{"compound": "methylated a-SiO₂ representing SiOCH, with surface densities of 2.8 nm⁻² for Si-CH₃ and 1.4 nm⁻² for OH", "system": "reaction OH* + HexSH → C6H13S* + H2O (HexSH = hexanethiol), in-plane cell area 1.45 nm²", "method": "r²SCAN+rVV10", "remark": "one patch of a glass that a learned potential made; the slab may have a lower form", "H–O separation at the saddle point for the bond that forms [Å]": 1.11, "Si–S separation at the saddle point for the bond that forms [Å]": 2.39, "S–H separation at the saddle point for the bond that breaks [Å]": 1.77, "Si–O separation at the saddle point for the bond that breaks [Å]": 1.81, "minimum possible magnitude of the transition state's imaginary frequency [cm^-1]": 557, "ΔE_ZPE of the transition state with respect to the isolated reactants [eV]": -0.01}
{"compound": "a-Si₃N₄ slab terminated by NH₂ (4.3 nm⁻²) and NH (4.3 nm⁻²)", "system": "reaction N-H* + Hf(MeCp)2Me(OMe) → N-Hf(MeCp)2Me* + MeOH (Hf(MeCp)2Me(OMe) = methoxo(methyl)bis(methylcyclopentadienyl)hafnium), in-plane cell area 1.16 nm²", "method": "r²SCAN+rVV10", "remark": "one patch of a glass that a learned potential made; the slab has a lower form", "H–O separation at the saddle point for the bond that forms [Å]": 1.12, "Hf–N separation at the saddle point for the bond that forms [Å]": 2.31, "N–H separation at the saddle point for the bond that breaks [Å]": 1.39, "Hf–O separation at the saddle point for the bond that breaks [Å]": 2.35, "minimum possible magnitude of the transition state's imaginary frequency [cm^-1]": 394, "ΔE_ZPE of the transition state with respect to the isolated reactants [eV]": 0.03}
{"compound": "amorphous Al₂O₃ with 7.2 OH/nm²", "system": "reaction C4H7O2* + H* → nPrCOOH at a full inhibitor layer of butanoic acid (bound by nPrCOOH + OH* → C4H7O2* + H2O; 4.5 per nm²), in-plane cell area 1.11 nm²", "method": "r²SCAN+rVV10", "remark": "one patch of a glass that a learned potential made; the slab has a lower form", "H–O separation at the saddle point for the bond that forms [Å]": 1.01, "O–H separation at the saddle point for the bond that breaks [Å]": 3.01, "shorter of the two scissile oxygen–aluminum bond distances at the transition state [Å]": 1.91, "oxygen–aluminum distance in the transition state for the longer of the two such bonds broken in the reaction [Å]": 2.66, "minimum possible magnitude of the transition state's imaginary frequency [cm^-1]": 124, "zero-point energy (ZPE) correction to the activation barrier [eV]": -0.07}
{"compound": "amorphous WO3 with 4.1 OH per nm² (a model of tungsten's native oxide)", "system": "reaction O-H* + MoO2(acac)2 → O-MoO(OH)(acac)2* (MoO2(acac)2 = bis(acetylacetonato)dioxomolybdenum), 1.46 nm² cell", "method": "r²SCAN+rVV10", "remark": "one patch of a glass that a learned potential made", "H–O separation at the saddle point for the bond that forms [Å]": 1.01, "Mo–O separation at the saddle point for the bond that forms [Å]": 2.62, "O–H separation at the saddle point for the bond that breaks [Å]": 1.58, "minimum possible magnitude of the transition state's imaginary frequency [cm^-1]": 63}
{"compound": "hydroxylated ZrO₂(1̄11) in the monoclinic phase, with 4.5 bridging OH/nm²", "system": "reaction O-H* + MoOF4 → O-MoF4(OH)*, in-plane cell area 1.33 nm²", "method": "r²SCAN+rVV10", "remark": "other bonds change too", "H–O separation at the saddle point for the bond that forms [Å]": 1.19, "Mo–O separation at the saddle point for the bond that forms [Å]": 1.92, "O–H separation at the saddle point for the bond that breaks [Å]": 1.27, "minimum possible magnitude of the transition state's imaginary frequency [cm^-1]": 1668}
{"compound": "amorphous InGaZnO4 with 6.9 OH per nm²", "system": "reaction O-H* + O-Ti(OiPr)3* → (O)2Ti(OiPr)2* + iPrOH (later ligand exchange; following O-H* + Ti(OiPr)4 → O-Ti(OiPr)3* + iPrOH; the grafted Ti is bonded to one O and one OH of the surface), 1.16 nm² cell", "method": "r²SCAN+rVV10", "remark": "one patch of a glass that a learned potential made", "TS distance between the H and O atoms that become bonded [Å]": 1.77, "R(O-H) in the transition-state geometry, bond broken [Å]": 0.99, "R(Ga-O) in the transition-state geometry, bond broken [Å]": 2.41, "R(Ti-O) in the transition-state geometry, bond broken [Å]": 4.33, "lower bound on the imaginary mode frequency at the first-order saddle point [cm^-1]": 77}
{"compound": "hydroxylated monoclinic HfO2(-111), with 2.3 terminal OH and 2.3 bridging OH per nm²", "system": "reaction O-Hf(MeCp)2(OMe)* + H2O → O-Hf(MeCp)2(OH)* + MeOH (co-reactant's ligand exchange; following O-H* + Hf(MeCp)2Me(OMe) → O-Hf(MeCp)2(OMe)* + CH4; the grafted Hf is bonded to one O of the surface), 1.31 nm² cell", "method": "r²SCAN+rVV10", "TS distance between the H and O atoms that become bonded [Å]": 1.05, "TS distance between the Hf and O atoms that become bonded [Å]": 2.63, "R(O-H) in the transition-state geometry, bond broken [Å]": 1.37, "TS bond length of the shorter of the two Hf–O bonds that are cleaved [Å]": 2.27, "transition-state interatomic distance of the Hf–O bond broken in the reaction, larger of two values [Å]": 4.29, "lower bound on the imaginary mode frequency at the first-order saddle point [cm^-1]": 54}
{"compound": "OH-covered Cu₂O(100) (5.6 bridging OH per nm²), a model for native Cu oxide", "system": "reaction C4H10O3P* + H2 → BuPO3H2 + H* at a full inhibitor layer of butylphosphonic acid (bound by BuPO3H2 + OH* → PC4H10O3* + H2O; 5.6 per nm²), in-plane cell area 1.43 nm²", "method": "r²SCAN+rVV10", "H–O separation at the saddle point for the bond that forms [Å]": 1.27, "H–Cu separation at the saddle point for the bond that forms [Å]": 1.56, "H-H distance at the transition state, for a bond that the reaction breaks [Å]": 1.00, "smallest of the 3 scissile oxygen–copper bond distances at the transition state [Å]": 2.16, "longest of the 3 scissile O–Cu bond lengths in the TS geometry [Å]": 2.95, "minimum possible magnitude of the transition state's imaginary frequency [cm^-1]": 753}